Compound, Space group, Case, Method, Result
InCa3O, Pm-3m, "v_O^× center, cell size N_atoms = 35", DFT-PBEsol, density of states within about 0.4 eV of the Fermi level 0.606 states/eV per atom
ZrYP2(10-10), R-3m, 7.7 Å thick, rMS-RPBEl, density of states within about 0.2 eV of the Fermi level 0.638 states/eV per atom
TaW3Se7Te, P3m1, "neutral W vacancy (site 3 of 3), 48-atom cell", r2SCAN+rVV10, mean outward shift of the defect site's first shell of neighbours 0.016 Å; largest shift of a host atom 0.091 Å
NiBa2SbO6, I4/mmm, -, r2SCAN+SOC, density of states within about 0.4 eV of the Fermi level 0.180 states/eV per atom